DFT results

crystal  case  theory  remark  result
α-cristobalite SiO$_{2}$(101) surface with a single-silanol density of 4.9 nm⁻²  reaction O-Fe(iPr-amd)* + H2 → O-FeH* + HiPr-amd (co-reactant's ligand exchange; following O-H* + Fe(iPr-amd)2 → O-Fe(iPr-amd)* + HiPr-amd; the grafted Fe is bonded to one O and one OH of the surface; iPr-amd = N,N'-diisopropylacetamidinato), A = 1.63 nm² per surface cell  transition-state theory on RPBE//r2SCAN+rVV10  r2SCAN+rVV10 missed its lab check on barriers; a lower path may exist  log₁₀ of the rate of crossing the barrier from the gas, per free site, in s⁻¹, at p = 1 Torr and T = 100 °C -3.3; log₁₀ of the rate of crossing the barrier from the gas, per free site, in s⁻¹, at p = 1 Torr and T = 200 °C -1.8; log₁₀ of the rate of crossing the barrier from the gas, per free site, in s⁻¹, at p = 1 Torr and T = 300 °C -0.8; log₁₀ of the rate of crossing the barrier from the gas, per free site, in s⁻¹, at p = 1 Torr and T = 400 °C -0.1
Ge(111), with one H on each top Ge atom  etch step (*Ge)3Ge(OCH3) + HCl(g) → (*Ge)2GeCl(OCH3) + *GeH (HCl breaking the Ge-Ge back bond), 1.25 nm² cell  transition-state theory on ωB97M-V//r2SCAN+rVV10  r2SCAN+rVV10 missed its lab check on barriers  log10 of the rate per vacant site in s⁻¹ for barrier crossing from the gas phase, 1 Torr and 25 °C -26.4; log10 of the rate per vacant site in s⁻¹ for barrier crossing from the gas phase, 1 Torr and 250 °C -13.8; log10 of the rate per vacant site in s⁻¹ for barrier crossing from the gas phase, 1 Torr and 600 °C -6.9; log10 k (k in s⁻¹) at 25 °C, starting from the adsorbed state -22.8; log10 k (k in s⁻¹) at 250 °C, starting from the adsorbed state -7.6; log10 k (k in s⁻¹) at 600 °C, starting from the adsorbed state 0.5
OH/Si(111) at 1 ML coverage (one OH on every topmost Si)  etch step (*Si)3Si(OH) + H2O(g) → (*Si)2Si(OH)2 + *SiH (H2O breaking the Si-Si back bond), simulation cell of 1.15 nm²  transition-state theory on RPBE//r2SCAN+rVV10  r2SCAN+rVV10 missed its lab check on barriers  base-10 logarithm of the reaction rate in s⁻¹ per unoccupied site, starting from the gaseous reactant at 1 Torr and 25 °C -28.6; base-10 logarithm of the reaction rate in s⁻¹ per unoccupied site, starting from the gaseous reactant at 1 Torr and 250 °C -15.8; base-10 logarithm of the reaction rate in s⁻¹ per unoccupied site, starting from the gaseous reactant at 1 Torr and 600 °C -8.9; log₁₀ of the surface reaction rate constant k (s⁻¹) from the adsorbed state at 25 °C -22.4; log₁₀ of the surface reaction rate constant k (s⁻¹) from the adsorbed state at 250 °C -7.4; log₁₀ of the surface reaction rate constant k (s⁻¹) from the adsorbed state at 600 °C 0.6